double perovskite MoZnBa2O6, (110) surface plane, 5.8 Å film; PBE; electron affinity: 3.16 eV
lanthanum sesquioxide in P-3m1, No. 164, (0001) surface plane, 5.9 Å film; PBE+D3(BJ); electron affinity: 1.44 eV [lab value: La2O3 (P-3m1): electron affinity = 1.9 eV]
ZrHf3SSe7 in Cm, No. 8, 2D form, 1 layer; PBE+D3(BJ); electron affinity: 5.08 eV
HfZrSe4 (hafnium zirconium selenide) in P2_1/m, No. 11, 2D form, 1 layer; PBE; electron affinity: 5.12 eV
zirconium titanate, film, in (100) orientation,, about 8 Å thick, with S for the outermost O; PBE; electron affinity: 4.53 eV
GePb3C3Sn in P3m1, No. 156, (11-20) surface plane, 3.9 Å film; PBEsol; electron affinity: 4.07 eV
SnSe2, neutral Sn-on-Se antisite in a sheet, under +0.5% of biaxial strain in its plane, 36-atom cell; PBE+D3(BJ) (remark: doubtful); electron affinity: 5.14 eV
boron nitride in P-6m2, No. 187, 2D form, 2 layers; LDA (remark: doubtful); electron affinity: 1.81 eV [lab value: BN (cubic, F-43m): electron affinity = -0.3 eV]
Sb4S3Te3 in Cm, No. 8, 2D form, 2 layers; PBE+D3(BJ) (remark: doubtful); electron affinity: 5.52 eV
γ-lithium aluminium oxide, (001) surface plane, 6.3 Å film; PBE; electron affinity: 2.45 eV
beta-Cu2HgI4 in I-42m, (101) surface, 16.7 Å film; LDA; electron affinity: 4.73 eV
K4NaCl5 (potassium sodium chloride) in C2/m, No. 12, (100) surface plane, 6.4 Å film; LDA; electron affinity: 1.55 eV
Ga2PSb in P3m1, No. 156, (11-20) surface plane, 8.1 Å film; LDA; electron affinity: 4.16 eV
InAl3AsBi3 in Cm, No. 8, (010) surface plane, 11.1 Å film; HSE06; electron affinity: 3.96 eV
B2NP in R3m, No. 160, (11-20) surface plane, 7.2 Å film; LDA; electron affinity: 5.12 eV
Zn6SeTe5 in C2, No. 5, (100) surface plane, 6.4 Å film; PBEsol; electron affinity: 3.79 eV
caesium iodide, film, in (110) orientation,, about 11 Å thick, with Tl for the outermost Cs; PBE; electron affinity: 3.04 eV
Al4P3As in R3m, No. 160, (11-20) surface plane, 9.8 Å film; BLYP; electron affinity: 4.26 eV
Sb4Se3Te3 in Cm, No. 8, 2D form, 2 layers; PBE+D3(BJ) (remark: doubtful); electron affinity: 4.85 eV
yttrium orthoniobate in P2_1, No. 4, (100) surface plane, 5.2 Å film; PBE; electron affinity: 4.00 eV
Ge4H, 2D form, with F for the outermost H; r²SCAN; electron affinity: 6.93 eV
silver(I) nitrite in Imm2, No. 44, 2D form, 1 layer; r²SCAN+D3(BJ); electron affinity: 5.06 eV
CdHgSTe in P3m1, (11-20) surface, 8.9 Å film; r²SCAN+D4; electron affinity: 4.45 eV
aluminium tribromide in C2/m, No. 12, 2D form, 3 layers; HSE06@PBE; electron affinity: 2.82 eV
2H epsilon-gallium monoselenide, 2D form, 2 layers; rev-vdW-DF2; electron affinity: 4.24 eV [lab value: GaSe (phase not stated): electron affinity = 3.35 eV]
thortveitite-type magnesium diarsenate, (110) surface plane, 15.5 Å film; HSE06@PBE (remark: doubtful: the cells may differ in a second way, such as a distortion that only some of them made, so their differences needn't come from the stated change); electron affinity: 4.00 eV
rock-salt AgCl in Fm-3m, (001) surface, 5.4 Å film; PBE0@PBE; electron affinity: 3.73 eV [lab value: AgCl (Fm-3m): electron affinity = 3 eV]
YSeH in P-6m2, No. 187, (11-20) surface plane, 3.8 Å film; PW91; electron affinity: 4.80 eV
anatase titanium(IV) oxide in I4_1/amd, No. 141, (100) surface plane, 5.7 Å film; optB88-vdW; electron affinity: 5.08 eV [lab value: TiO2 (anatase, I41/amd): electron affinity = 3.9 eV]
elemental tin in P6_3/mmc, No. 194, (0001) surface plane, 3.8 Å film, hydrogen-capped; PBE; electron affinity: 4.50 eV
Al3GaPAs3 in R3m, No. 160, (11-20) surface plane, 4.0 Å film; PBE+D3(BJ); electron affinity: 3.51 eV
InGaSe2, Pb substituting for In in a sheet, 1 in 8; HSE06@PBE (remark: doubtful); electron affinity: 4.24 eV